First-principles data

crystal, symmetry, system, method, remark, result
the reaction Ru(hfac)* → Ru(CF3C(O)CC(CF3)O)* + H* on Ru(0001), -, hfac: hexafluoroacetylacetonate, harmonic transition-state theory on rev-vdW-DF2, this method missed its lab check on barriers, "log10(kf/s⁻¹) at 200 °C 10.8; log10(kf/s⁻¹) at 300 °C 11.3; log10(kf/s⁻¹) at 400 °C 11.6; 300 °C reverse rate constant per site at unit coverages, log10(k/s⁻¹) 7.8"
baddeleyite (zirconium dioxide), -, "H at an interstitial site adjacent to H at an interstitial site (H_i–H_i), charge +1, spin 1/2, about C1 symmetry, nucleus: Zr with 7 O at 2.05 to 2.29 Å, 3.32 Å from the atom with the most spin", PBEsol on HSE06 geometries, "hardly checked against measurements for such a metal; this charge is never the stable one; the orbital term is left out, and may be large; the isotropic part lacks core polarization", ⁹¹Zr dipolar hyperfine term T (A∥ = a_iso + 2T) -1.62 MHz
"Bi-doped SiGe (F-43m, 8.7×10²⁰ cm⁻³, 3.7% of Si sites substituted)", -, "ordered alloy phase, periodic dopants in the neutral charge state, undoped r2SCAN lattice vectors, spin-orbit effects omitted", TASK on r²SCAN geometries, not checked against measurements, energy separation of the L valley from the lowest conduction band minimum in the undoped crystal 0.541 eV; dopant-induced change in the L-valley offset from the conduction band edge -0.018 eV
an isolated pair of neutral He and Co atoms, -, lowest electronic state found, scalar-relativistic r²SCAN, -, HOMO level at 0.6 Å separation -5.47 eV; HOMO level at 0.7 Å separation -5.28 eV; HOMO level at 0.8 Å separation -5.11 eV; HOMO level at 0.9 Å separation -4.89 eV; HOMO level at 1 Å separation -4.61 eV; HOMO level at 1.1 Å separation -4.42 eV
isolated Rh adatom on a monolayer of Ir grown pseudomorphically on Rh(111), -, -, RPBE, the same calculation in r2SCAN+rVV10 missed its lab check on metal adatoms; the added element's arrangement is assumed, "adatom adsorption energy, E_ads = E(slab+atom) − E(slab) − E(atom) -4.070 eV"
zirconium monobromide, "R-3m, rhombohedral", -, rev-vdW-DF2, not checked against measurements, enthalpy of formation (from solid Zr and Br₂ gas) -1.19 eV atom⁻¹
dissociation of gaseous InS into In and S atoms, -, -, ωB97M-V//ωB97X-D3(BJ), not checked against measurements, D_0 3.01 eV
copper, "Fm-3m, cubic", "freestanding 3.1-nm-thick (111)-oriented thin film, 15-monolayer film, J ∥ [1-21], 300 K", RPBE on rescaled r²SCAN geometries, not checked against measurements, conductance per unit width in the ballistic limit 42.3 G₀/nm; ballistic Landauer conductance per cross-sectional area G/A 1.03 ×10¹⁵ S/m²; ratio of ballistic conductance per cross-sectional area to that of the bulk 0.961; fraction of bulk conductivity at the same constant scattering time 0.938
12.5 cat.% La + 6.25 cat.% Si co-doped tetragonal ZrO2 (P42/nmc) with compensating O vacancies on 3.12% of O sites, -, "no applied stress, one SQS realization with cell contents Zr26La4Si2O62", r²SCAN+rVV10, "the tetragonal cell is distorted, and is tetragonal only on average", effective coordination number around O 3.1; average first-shell bond length of O 2.108 angstrom
single Fe atom on freestanding InSe monolayer with one Se vacancy in the top Se layer, -, -, r²SCAN+rVV10, not checked against measurements; leaving the opening costs more, "crossing barrier from the upper face to the lower face, with the landed adatom as initial state 0.97 eV; crossing barrier from the lower face to the upper face, with the landed adatom as initial state 0.58 eV; penetration barrier through the sheet from the most stable site 2.02 eV"
Mg-substituted wurtzite BeO (50% cation-site substitution), -, "no applied stress, one SQS realization with cell contents Be24Mg24O48", DFT-PBEsol, not checked against measurements, stiffened longitudinal acoustic velocity along c 8.90 km/s
an isolated pair of neutral Sc and Se atoms, -, "lowest electronic state found, head-on collision, by centre-of-mass energy", scalar-relativistic r²SCAN, not checked against measurements, internuclear separation at closest approach for E = 1 eV 1.727 angstrom; internuclear separation at closest approach for E = 3 eV 1.668 angstrom; internuclear separation at closest approach for E = 10 eV 1.528 angstrom; internuclear separation at closest approach for E = 30 eV 1.312 angstrom; internuclear separation at closest approach for E = 100 eV 1.032 angstrom; internuclear separation at closest approach for E = 300 eV 0.781 angstrom
the gas-phase reaction GaH2(vinyl) → GaH2 + vinyl, -, -, a collision-limit estimate on ωB97M(2)//PBE0-D3(BJ), not checked against measurements, "upper-bound log10 k(p→∞) at 200 °C, with k in s⁻¹ -21.5; upper-bound log10 k(p→∞) at 300 °C, with k in s⁻¹ -14.6; upper-bound log10 k(p→∞) at 400 °C, with k in s⁻¹ -9.7"
organosilicate glass (SiCOH) with two methyl groups to three Si (modelled as Si27C18O45H54), -, "reaction Si-O + H2S → Si-SH + H-O of one molecule with one Si-O bond, at one 1.63 Å bond picked as typical, with the attacked Si bonded to 3 O and 1 C, and the leaving O to 2 Si at an angle of 148° to the bond", r²SCAN+rVV10, this method missed its lab check on reaction energies; the glass is a bond-switching model, ΔrG at 25 °C and gas partial pressures of 1 bar each 1.31 eV; ΔrG at 400 °C and gas partial pressures of 1 bar each 1.91 eV; ΔrG at 900 °C and gas partial pressures of 1 bar each 2.66 eV
"near-interface As dangling bond backed by Al, Ga and In (one each) in an Al2O3 on As-terminated In0.5Ga0.5As(001) stack", -, "1.0 Å into the In0.5Ga0.5As from interface 2, the lower As-terminated (001) face of In0.5Ga0.5As against Al2O3, total charge 0, reaction: As• + H2 → As-H + H", LC-ωPBE + transition-state theory with a kT/h prefactor, "one path at one site in one model; the dangling bond's spin starts on another atom; the released atom ends up bonded, not free; not checked against measurements", "order of magnitude, log10(k/s⁻¹), of the forward rate with zero-point vibrational energy correction at 125 °C 0.2; order of magnitude, log10(k/s⁻¹), of the forward rate with zero-point vibrational energy correction at 400 °C 5.6; base-10 logarithm of the reverse rate constant (s⁻¹) including zero-point energy at 125 °C 6.7; base-10 logarithm of the reverse rate constant (s⁻¹) including zero-point energy at 400 °C 9.5"
"breaking of the In-O bond in a cluster model of In2O3, In(OH)2(H2O)-OIn(OH)2(H2O), on reaction with HF2⁻ in the aqueous phase", -, "3 additional explicit H₂O, etchant at 1 mol L⁻¹, path starting with binding of the new group at the metal center", r²SCAN-D4/SMD//B3LYP-D4, "this method missed its lab check; the change with temperature is unreliable; the metal has fewer neighbors than in many solids, so may react far more easily than its film; the metal may hold too few waters; ωB97M-V's barriers on metals are below measured ones; forms with a further bridge, which can be much lower, were left out", log10 of the Eyring rate constant per bond (s⁻¹) at 80 °C and 1 M etchant 7.7